AsCuS₂Sc₂ [No. 160] | DFT (r2SCAN) | bulk modulus: 90 GPa
Li₂N₂Nb [No. 164] | r²SCAN+D4 | bulk modulus: 153 GPa
BaCl₆Cs₂Ge [No. 8] | DFT (r2SCAN) | bulk modulus: 15 GPa
CaMg₂Sb₂ [No. 43] | r²SCAN+rVV10 | bulk modulus: 34 GPa